Computed values

At the LAK on r2SCAN geometries level, an O vacancy (charge +1; the missing O was bonded to 2 In and 1 Ga; nearest metals In at 1.7 Å, Ga at 1.9 Å, In at 2.3 Å, Ga at 3.7 Å and Ga at 3.7 Å) in amorphous InGaZnO4 (remark: not checked against measurements; a learned potential made the glass; this form is never the stable one in HSE06) shows a standard deviation of the whole ESR pattern from In, Ga and H hyperfine splittings of 102.5 mT, a standard deviation of the whole ESR pattern from In, Ga and H hyperfine splittings (without the nucleus that adds most) of 33.0 mT and a participation ratio of the spin (as a share of a cell of about 170 atoms) of 0.066.

According to ωB97X-D3(BJ), gaseous S(O)H2⁻ (doublet, in loosely held pieces, anion of: dihydridooxosulfur) has a S-O distance of 3.121 Å and a shortest S-H distance of 1.342 Å.

According to r2SCAN with a full core hole, an O atom (neighbours In at 2.05 Å (which has 6 O), In at 2.10 Å (5 O), In at 2.19 Å (6 O), In at 2.28 Å (5 O)) in amorphous multicomponent oxide with In, Ga and Zn cations in a mole ratio of 1:2:1 (defect-free quenched configuration #3, spectral broadening 1 eV, measured ZnO peak used as the energy calibration standard) (remark: such values missed their lab check; a learned potential made the glass) has an onset of the O K-edge absorption (where the cross-section reaches 0.25 Mb) of 531.90 eV, a centroid of the O K-edge absorption (over 528 to 548 eV) of 538.38 eV, a peak energy of the O K-edge absorption (1st of 3 peaks) of 533.5 eV, a peak energy of the O K-edge absorption (2nd of 3 peaks) of 537.4 eV and a peak energy of the O K-edge absorption (3rd of 3 peaks) of 540.7 eV.

According to rev-vdW-DF2, BHOCH(CH2N(CH3)2)(CH3)* → BOCH(CH2N(CH3)2)(CH3)* + H* on the Cu(111) surface (remark: this method missed its lab check) has an activation barrier from the adsorbed reactant of 0.41 eV.